ωB97M-V//ωB97X-D3(BJ) gives the gas-phase dissociative electron attachment e⁻ + PFBr2 → PBr2⁻ + F (remark: not checked against measurements) a thermochemical threshold at 0 K of 3.10 eV.

r2SCAN gives hydrogen substituting for oxygen (H_O) in amorphous InGaZnO₄ generated with a cooling rate of 270 K/ps (site-averaged value) (remark: a learned potential made the glass; not checked against measurements) an energy of reaction per H for incorporation of H from H₂ gas into the vacancy, q = 0 before and +1 after filling, EF at CBM (negative = exothermic) of -0.65 eV and an energy of reaction per H for incorporation of H from H₂ gas into the vacancy, q = +2 before and +1 after filling, EF at CBM (negative = exothermic) of -0.41 eV.